With DFT-PBE, we obtain for P substituting for Se (site 2 of 3) in Hg2SSe (P3m1) (1 in 9) (remark: doubtful) a net spin moment of the cell of 0.433 μB and a largest spin moment on one atom of 0.032 μB.
Calculations on the (100) surface of LaYSi (I4/mmm) (4.4 Å film) with optB88-vdW (remark: doubtful: it includes the strain energy of another functional's geometry) yield a surface energy of 1.05 J/m2.
With DFT-PBEsol, we obtain for Al2NP (#160) a lattice constant a of 3.446 Å, a lattice constant c of 17.43 Å, a density of 2.749 g/cm³, a mean distance to the nearest neighbour of 2.027 Å and a shortest distance between two atoms of 1.901 Å.
With DFT-PBEsol, we obtain for a neutral Ge vacancy (site 5 of 6) in Ge3C (P3m1) (32-atom cell) a largest shift of a host atom of 0.486 Å.
With PET-MAD-S 1.6 (machine-learned potential), we obtain for the (1 1 0) facet of ordered Ta0.5Nb0.5Ru (#123) (6.4 Å thin film) a surface energy of 2.69 J/m2.
With PET-OMat-S (machine-learned potential), we obtain for In3GaN3As (#156) a formation energy of 0.10 eV/atom.
Calculations on a thin (0001)-oriented layer of Ru (~8 Å thick, outermost Ru replaced by Co) with DFT-PBEsol yield a work function of 4.77 eV.
With PBE+D2, we obtain for Si3CGe2 (#119) a density of states within about 0.4 eV of the Fermi level of 0.127 states/eV per atom.